Computed values

PdPt5 (Cmmm); DFT (r2SCAN); plasma frequency: 8.24 eV; rms Fermi velocity: 5.98 ×10⁵ m/s; resistivity times mean free path: 4.76 ×10⁻¹⁶ Ω m²; lowest plasma frequency: 7.44 eV; highest plasma frequency: 8.90 eV; resistivity times mean free path along best axis: 3.94 ×10⁻¹⁶ Ω m²
Zn₃W₂Y₄C₃ (C2/c); DFT (r2SCAN); plasma frequency: 1.68 eV; rms Fermi velocity: 2.04 ×10⁵ m/s; resistivity times mean free path: 38.5 ×10⁻¹⁶ Ω m²; lowest plasma frequency: 1.41 eV; highest plasma frequency: 1.99 eV; resistivity times mean free path along best axis: 28.1 ×10⁻¹⁶ Ω m²
Pt₃MnSr₂Si₄ (P-4m2); DFT (r2SCAN); plasma frequency: 4.30 eV; rms Fermi velocity: 5.85 ×10⁵ m/s; resistivity times mean free path: 16.0 ×10⁻¹⁶ Ω m²; lowest plasma frequency: 2.00 eV; highest plasma frequency: 5.08 eV; resistivity times mean free path along best axis: 11.5 ×10⁻¹⁶ Ω m²
AgCo₂Y₂ (P4/mbm); DFT (r2SCAN); plasma frequency: 3.02 eV; rms Fermi velocity: 3.29 ×10⁵ m/s; resistivity times mean free path: 20.4 ×10⁻¹⁶ Ω m²; lowest plasma frequency: 2.95 eV; highest plasma frequency: 3.14 eV; resistivity times mean free path along best axis: 19.3 ×10⁻¹⁶ Ω m²
GaTi₆N (R-3); DFT (r2SCAN); plasma frequency: 1.72 eV; rms Fermi velocity: 1.53 ×10⁵ m/s; resistivity times mean free path: 26.9 ×10⁻¹⁶ Ω m²; lowest plasma frequency: 1.66 eV; highest plasma frequency: 1.75 eV; resistivity times mean free path along best axis: 26.3 ×10⁻¹⁶ Ω m²
Sr₁₂As₅N₂ (C2/m); r²SCAN+rVV10; plasma frequency: 1.09 eV; rms Fermi velocity: 2.65 ×10⁵ m/s; resistivity times mean free path: 127 ×10⁻¹⁶ Ω m²; lowest plasma frequency: 1.01 eV; highest plasma frequency: 1.15 eV; resistivity times mean free path along best axis: 112 ×10⁻¹⁶ Ω m²
Al₄Pd₂Sc₅ (Pbam); DFT (r2SCAN); plasma frequency: 2.91 eV; rms Fermi velocity: 3.17 ×10⁵ m/s; resistivity times mean free path: 21.1 ×10⁻¹⁶ Ω m²; lowest plasma frequency: 1.64 eV; highest plasma frequency: 4.12 eV; resistivity times mean free path along best axis: 13.3 ×10⁻¹⁶ Ω m²
Ga₂Ba₃Si₄ (C2/m); DFT (r2SCAN); plasma frequency: 3.31 eV; rms Fermi velocity: 5.44 ×10⁵ m/s; resistivity times mean free path: 25.3 ×10⁻¹⁶ Ω m²; lowest plasma frequency: 1.87 eV; highest plasma frequency: 4.28 eV; resistivity times mean free path along best axis: 15.6 ×10⁻¹⁶ Ω m²
BiMg₂ (P4/nmm); r²SCAN+rVV10; plasma frequency: 5.47 eV; rms Fermi velocity: 8.45 ×10⁵ m/s; resistivity times mean free path: 15.0 ×10⁻¹⁶ Ω m²; lowest plasma frequency: 4.39 eV; highest plasma frequency: 5.93 eV; resistivity times mean free path along best axis: 13.2 ×10⁻¹⁶ Ω m²
Al₂Ga₅Sc₅ (C2/m); DFT (r2SCAN); plasma frequency: 2.88 eV; rms Fermi velocity: 3.60 ×10⁵ m/s; resistivity times mean free path: 22.9 ×10⁻¹⁶ Ω m²; lowest plasma frequency: 2.55 eV; highest plasma frequency: 3.33 eV; resistivity times mean free path along best axis: 16.9 ×10⁻¹⁶ Ω m²
IrIn3 (Pnma); DFT (r2SCAN); plasma frequency: 3.53 eV; rms Fermi velocity: 5.12 ×10⁵ m/s; resistivity times mean free path: 22.4 ×10⁻¹⁶ Ω m²; lowest plasma frequency: 3.35 eV; highest plasma frequency: 3.67 eV; resistivity times mean free path along best axis: 22.0 ×10⁻¹⁶ Ω m²
Bi₂Au₂Ba (P4/nmm); r²SCAN+rVV10; plasma frequency: 4.11 eV; rms Fermi velocity: 6.78 ×10⁵ m/s; resistivity times mean free path: 21.7 ×10⁻¹⁶ Ω m²; lowest plasma frequency: 2.27 eV; highest plasma frequency: 4.76 eV; resistivity times mean free path along best axis: 16.7 ×10⁻¹⁶ Ω m²
Ni₃La₇ (P6₃mc); DFT (r2SCAN); plasma frequency: 1.83 eV; rms Fermi velocity: 1.99 ×10⁵ m/s; resistivity times mean free path: 31.4 ×10⁻¹⁶ Ω m²; lowest plasma frequency: 1.67 eV; highest plasma frequency: 2.11 eV; resistivity times mean free path along best axis: 24.3 ×10⁻¹⁶ Ω m²
Ag₄CaP₂ (R-3m); DFT (r2SCAN); plasma frequency: 1.41 eV; rms Fermi velocity: 4.34 ×10⁵ m/s; resistivity times mean free path: 113 ×10⁻¹⁶ Ω m²; lowest plasma frequency: 1.36 eV; highest plasma frequency: 1.44 eV; resistivity times mean free path along best axis: 104 ×10⁻¹⁶ Ω m²
Ta₄RuCo₂Se₁₂ (C2/m); r²SCAN+rVV10; plasma frequency: 1.88 eV; rms Fermi velocity: 3.52 ×10⁵ m/s; resistivity times mean free path: 55.0 ×10⁻¹⁶ Ω m²; lowest plasma frequency: 0.33 eV; highest plasma frequency: 3.19 eV; resistivity times mean free path along best axis: 19.6 ×10⁻¹⁶ Ω m²
Zr₃BaSe₆ (P2₁/m); r²SCAN+rVV10; plasma frequency: 1.13 eV; rms Fermi velocity: 2.07 ×10⁵ m/s; resistivity times mean free path: 87.2 ×10⁻¹⁶ Ω m²; lowest plasma frequency: 0.46 eV; highest plasma frequency: 1.76 eV; resistivity times mean free path along best axis: 38.3 ×10⁻¹⁶ Ω m²